bare Cu(111), H2O adsorbed on a full inhibitor layer of acetic acid (bound by AcOH → C2H3O2* + ½ H2; 6.7 per nm²), 1.48 nm² cell
functional: r2SCAN+rVV10
remark: includes a rearrangement of the surface
shortest distance from the molecule's O to the surface's Cu: 2.11 Å
shortest distance from the molecule's H to the surface's O: 1.70 Å
net Bader charge of the adsorbed molecule: 0.05 e